HSE06-D3(BJ)//r²SCAN+rVV10 with a CCSD(T) cluster correction predicts that the reaction O-H* + O-SiH2(NEt2)* → (O)2SiH2* + HNEt2 (later ligand exchange; following O-H* + SiH2(NEt2)2 → O-SiH2(NEt2)* + HNEt2; the grafted Si is bonded to one O of the surface) on (101) surface of α-cristobalite SiO$_2$ with 4.9 Q³ silanols per nm² (periodic cell with a 1.63 nm² cross section) (remark: r2SCAN+rVV10 missed its lab check on barriers) has an activation energy of 0.65 eV and a reverse activation barrier from an intermediate of 0.97 eV.

PBEsol ΔSCF on r²SCAN+rVV10 geometries gives a surface Co atom (bonded to 9 Co, and to C of the adsorbate; 0.1 Å above the adsorbate-free surface's top heavy atom; one of 2 alike) beside the adsorbed product of the step Co(C5H5)(CO)* → Co(C5H5)* + CO* (earlier: CoCp(CO)2 dissociates at its bond to CO) on pristine Co(0001) (surface concentration Γ = 1.19 nm⁻²) (remark: its lab check passed, but had no case like this; the product may have lower forms; about the mean of a spin-split line) an E$_B$(Co 2p3/2) − E$_B$(substrate Co 2p3/2) of 0.35 eV.

r²SCAN predicts that the iron interstitial (Fe$_{i}$) in α-tellurium(IV) oxide (remark: this charge state isn't settled) has a closest iron–oxygen distance, charge state +5 of 1.69 Å, a closest iron–oxygen distance, charge state +4 of 1.83 Å, a closest iron–oxygen distance, charge state +3 of 1.88 Å, a closest iron–oxygen distance, charge state +2 of 1.96 Å, a closest iron–oxygen distance, charge state -1 of 1.83 Å and a closest iron–oxygen distance, charge state -3 of 1.90 Å.

r²SCAN gives Co-substituted ZnO in the layered hexagonal phase, kept flat, with Co at 4.17% cation-site occupancy (fully relaxed, single Zn$_{46}$Co$_2$O$_{48}$ SQS) (remark: not checked against measurements; a structure has almost no gap, so the k-mesh may be too coarse) an energy relative to the wurtzite-type (B4) structure of 119.3 meV per formula unit.

r²SCAN-D4/SMD//B3LYP-D4 gives NH$_3$-induced Si-Br cleavage in Si(SiH$_3$)$_3$-Br (halogen-etched Si cluster model, aqueous) (3 additional explicit H₂O, etchant at 1 mol L⁻¹, associative reaction path) (remark: this method missed its lab check; no saddle was found, so a constrained structure stands in for it) a Gibbs free energy change ΔG on going from the separated reactants to the second TS (Si–Br scission) at 25 °C of 26.3 kJ mol⁻¹.

r²SCAN predicts that a Ga atom (with a share of the trapped electrons; neighbours O at 1.85, 1.93 and 2.02 Å; nearest metal Ga at 2.47 Å; 1.75 Å from the defect) at an O vacancy holding one H (charge -1; as H on metal; the missing O was bonded to 2 Ga; nearest metals Ga at 1.4 Å, Ga at 1.7 Å, Ga at 2.6 Å, In at 2.9 Å and In at 3.5 Å) in a-In-Ga-O (cation ratio In:Ga = 1:2) (remark: a learned potential made the glass; metals trap two of the electrons, and in HSE06 such forms are almost never as stable as charge +1) has an increase in s-electron count within the atomic sphere relative to the same atom without the defect of 0.13.

harmonic transition-state theory on RPBE//rev-vdW-DF2 gives N atom transfer from adsorbed CH$_3$C(CH$_3$)N to the Al-terminated Ni$_2$Al$_3$(10$\bar{1}$1) surface, leaving CH$_3$CCH$_3$* a log10 of the forward rate constant in s⁻¹ at 200 °C of 6.6, a log10 of the forward rate constant in s⁻¹ at 300 °C of 7.9, a log10 of the forward rate constant in s⁻¹ at 400 °C of 8.9 and a log10 of the reverse rate coefficient in s⁻¹ per surface site at 300 °C, for unit coverages of the reacting species of -0.8.

r²SCAN ΔSCF on r²SCAN+rVV10 geometries gives a Zn atom (in HOZn; bonded to O, and to 3 O of the surface) of the adsorbed product of the step O-ZnEt* + H2O → O-Zn(OH)* + C2H6 (earlier: ZnEt2 binds at O-H and loses Et as C2H6) on hydroxylated β-Ga2O3(010), with 5.8 terminal OH and 5.8 bridging OH per nm² (coverage 0.73 per nm²) (remark: its lab check passed, but had no case like this; its calibration, in a metal, may not carry over; the product may have lower forms) a Zn 2p3/2 BE (vs. E$_{vac}$ of the adsorbate-free surface, one-point calibration to experiment) of 1027.21 eV.

HSE gives a carbon dopant on a boron site neighboring antisite nitrogen on the boron sublattice (CB–NB) in h-boron nitride (space group P6$_3$/mmc, No. 194) (at the measured lattice, charge 0, spin 1/2, about C1 symmetry, nucleus: B with 3 N at 1.46 to 1.48 Å, 2.5 Å from the atom with the most spin) (remark: in a test radical the isotropic part was over 25% off the all-electron value) an isotropic hyperfine parameter a for ¹¹B of 13.4 MHz and an A$_{dip}$(¹¹B) (A∥ = A$_{iso}$ + 2A_dip) of 3.09 MHz.

r²SCAN gives an In atom (bonded to 6 O; 2.10 Å from the defect) at an O vacancy (charge +2; the missing O was bonded to 3 In and 1 Ga; nearest metals In at 2.1 Å, Ga at 2.4 Å, In at 2.5 Å, In at 2.7 Å and Ga at 3.3 Å) in a-In-Ga-O (cation ratio In:Ga = 3:1) (remark: not checked against measurements; a learned potential made the glass; without the cell's charged background, about 0.2 eV higher per unit of positive charge; with the core hole its sign may differ) an initial-state In 1s core-level binding energy shift relative to the In average in the defect-free film of -0.01 eV and a defect-induced initial-state shift in the In 1s binding energy of the same atom of -0.05 eV.

r²SCAN ΔSCF on r²SCAN+rVV10 geometries gives an F atom (bonded to B; F-B 1.38 Å; one of 2 alike) of intact adsorbed BF3 on bare GaAs(110) (coverage 0.74 per nm²) (remark: its lab check passed, but had no case like this) a F 1s BE (vs. E$_{vac}$ of the adsorbate-free surface, one-point calibration to experiment) of 690.92 eV.

DD-PBE0 on r²SCAN geometries predicts that an extra Ga atom in amorphous LaAlO3 (mean over cells' lowest sites) (remark: not checked against measurements; a learned potential made the glass) has a transition level ε(+3/+1) measured from the VBM of 3.78 eV.

GGA-PBEsol predicts that t-ZrO$_2$:Tb (P42/nmc) with 6.25% Tb on the cation sublattice and 1.56% charge-compensating V_O on the O sublattice (fully relaxed, single Zr$_{30}$Tb$_2$O$_{63}$ SQS) (remark: the same calculation in r2SCAN+rVV10 missed its lab check) has a total energy difference with respect to the polar Pca2_1 polymorph of -2.4 meV per formula unit.

r²SCAN+rVV10 gives a C atom (in C2H6GaO; bonded to 3 H and C) of the adsorbed product of the step O-GaEt2* + H2O → O-GaEt(OH)* + C2H6 (earlier: GaEt3 binds at O-H and loses Et as C2H6) on monoclinic HfO$_2$($\bar{1}$11) hydroxylated to 2.3 bridged and 2.3 terminal OH groups/nm² (surface concentration Γ = 0.76 nm⁻²) (remark: the product may have lower forms) a bond distance R(C–H) of 1.09 Å, a bond distance R(C–C) of 1.53 Å and a height above the topmost non-hydrogen atom of the adsorbate-free surface of 2.7 Å.

rev-vdW-DF2//r²SCAN+rVV10 predicts that the reaction H(g) + Cl* → HCl(g) (abstraction by a radical) at a surface C atom on diamond (110) (H-terminated apart from the reacting site) (H bonded to a neighbouring C, A = 1.07 nm² per cell) (remark: r2SCAN+rVV10 missed its lab check on barriers; no saddle was found) has an overall barrier height, largest energy difference between any state and a later, higher one, counting desorption of 0.20 eV.

PBEsol on HSE06 geometries predicts that N on O's site next to a vacancy of Y in cubic Y2O3 (space group Ia-3) (charge -1, spin 1/2, on the Y site with 6 O at a mean 2.28 Å, about C1 symmetry, nucleus: O with 4 Y at 2.26 to 2.34 Å, 2.89 Å from the atom with the most spin) (remark: this charge is never the stable one) has an isotropic part of the ¹⁷O hyperfine tensor of -5.58 MHz, a uniaxial hyperfine constant b of the oxygen-17 nucleus (A∥ = a + 2b) of -4.26 MHz, a ¹⁷O quadrupole coupling constant of -0.90 MHz and a local spin population from Voronoi analysis of 0.029 electrons.